r²SCAN predicts that orthorhombic Ca7Al4Ge6 in Cmmm has a bulk modulus K of 53 GPa. r²SCAN predicts that triclinic Ag7NiAl8Te15I in P1 has a bulk modulus K of 46 GPa. PBEsol predicts that Hf8W2Mo3Re10Zn in C2/m has a bulk modulus K of 247 GPa. r²SCAN predicts that hexagonal Hf5GaSb3 in P63/mcm has a bulk modulus K of 128 GPa. r2SCAN+rVV10 gives KBa2AsO in Pnma a bulk modulus K of 41 GPa. r2SCAN+rVV10 gives tetragonal BeAu2O4 in P4/nmm a bulk modulus K of 143 GPa. r2SCAN+rVV10 gives Sr6Bi2Te3 in C2/m a bulk modulus K of 26 GPa. r2SCAN+rVV10 predicts that Cs2S in I4/mcm has a bulk modulus K of 14 GPa. In experiments on Cs2S (Pnma), the bulk modulus is 6.7 GPa. r²SCAN predicts that monoclinic BiSbO4 in P2/c has a bulk modulus K of 131 GPa. r2SCAN+rVV10 predicts that cubic Cs3NaSe in Pm-3m has a bulk modulus K of 8 GPa. r²SCAN gives tetragonal HfZrAu2 in P4mm a bulk modulus K of 145 GPa. r²SCAN gives Mn12CP23 in P1 a bulk modulus K of 125 GPa. r2SCAN+rVV10 gives orthorhombic Zn8B12O25 in Amm2 a bulk modulus K of 168 GPa. r²SCAN gives tetragonal Au2Al3Pb in P4/nmm a bulk modulus K of 88 GPa. r²SCAN predicts that tetragonal BaPtSi in I41md has a bulk modulus K of 75 GPa. r²SCAN gives GdRuO4 in C2/c a bulk modulus K of 164 GPa. r²SCAN predicts that tetragonal Al2CTe in I-42d has a bulk modulus K of 96 GPa. r²SCAN predicts that Ni9CdInSnN3 in Amm2 has a bulk modulus K of 203 GPa. r²SCAN predicts that monoclinic La4Si4O13 in P21 has a bulk modulus K of 102 GPa. r2SCAN+U gives monoclinic MnTi3GeO10 in C2/m a bulk modulus K of 192 GPa. r²SCAN predicts that orthorhombic MgZn2O3 in Cmc21 has a bulk modulus K of 141 GPa. r²SCAN predicts that Zr2Ag2Al in P4mm has a bulk modulus K of 104 GPa. r²SCAN gives Li3Pr2(BO3)3 in P21/c a bulk modulus K of 108 GPa. r²SCAN gives orthorhombic Sc2NiGe6 in Cmmm a bulk modulus K of 93 GPa.